Computed values

## AuYO3 (space group Pbcm, orthorhombic)
r2SCAN results
E_form: -2.08 eV/atom

## SnAgZrMg (space group Pmmm, orthorhombic)
r2SCAN results
E_form: -0.32 eV/atom

## PtIr2Ni (space group I-4m2, tetragonal)
r2SCAN results
E_form: 0.00 eV/atom

## ScIrGa4Al (space group P4/mmm)
r2SCAN results
E_form: -0.55 eV/atom